DFT results

Formula  Symmetry  System  Theory  Remark  Result
trigonal Hf6CN  P-31c  -  SevenNet-0 (machine-learned potential)  -  energy of formation -0.80 eV/atom
VPt6Pd  P4/mmm  neutral O interstitial, 32-atom cell  OFR2  -  density of states within about 0.4 eV of the Fermi level 1.036 states/eV per atom
Cu2GaAsSe4  I-42m  -  PBEsol  without LO-TO splitting  top optical phonon 230 cm-1
orthorhombic intermetallic La2CuZn4Ga3  C222  lithium dopant on a zinc site (site 3 of 3), 1/12 substitution  r2SCAN  -  substitution energy 0.55 eV
tetragonal Sr5BiAs2 (strontium bismuth arsenide)  I4/mcm  neutral arsenic vacancy, 32 atoms per supercell, pure elements as reference  HSE06  doubtful: it includes the strain energy of another functional's geometry  defect formation energy 3.58 eV
rhombohedral indium monotelluride  R-3m  2D sheet, 2 layers thick  vdW-DF2  -  hole mass (harmonic mean over directions) 1.125 m_e
ordered Mg0.8Zn0.2Ag  -  (110) slab, ~9 Å thick, outermost Mg replaced by Al  r2SCAN  -  work function 4.56 eV
tetragonal triiron aluminide  I4/mmm  lead dopant on an aluminum site, 1/8 substitution  r2SCAN  -  density of states within about 0.4 eV of the Fermi level 0.680 states/eV per atom; spin polarisation near the Fermi level -46.01 %; net spin moment of the cell 56.83 μB; largest spin moment on one atom 2.661 μB
tetragonal KHBr2  I4/mcm  chlorine dopant on a bromine site, 1/16 substitution  WC  -  substitution energy -0.34 eV
orthorhombic lanthanum lutetium oxide  Pnma  titanium dopant on a lutetium site, 1/8 substitution  r2SCAN+rVV10  -  net spin moment of the cell 1 μB; largest spin moment on one atom 0.712 μB
monoclinic indium niobate  P2/c  phosphorus dopant on an oxygen site (next to 1 Nb), 1/16 substitution  PBEsol  -  theoretical gap between filled and empty levels 0.463 eV
orthorhombic intermetallic TaW4Mo3  Pmmm  neutral molybdenum on the tantalum site, 32-atom simulation cell  HSE12s  -  density of states within about 0.4 eV of the Fermi level 0.345 states/eV per atom
monoclinic Ba2LaHfO6 (barium lanthanum hafnium oxide)  C2/m  neutral hafnium on the barium site, 30-atom simulation cell  HISS  -  density of states within about 0.4 eV of the Fermi level 0.457 states/eV per atom
monoclinic ordered Sn0.5Si3.5C  Cm  neutral lithium in an interstitial position, 30 atoms per supercell, pure elements as reference  PBEsol  -  defect formation energy 0.10 eV
RbIO2F2  Pca21  neutral F vacancy (3-fold site), 24-atom cell  r2SCAN+D3(BJ)-ATM  doubtful  theoretical widest gap near the Fermi level 1.625 eV
cubic intermetallic TaPtCu4  F-43m  -  r2SCAN  -  density of states within about 0.4 eV of the Fermi level 0.422 states/eV per atom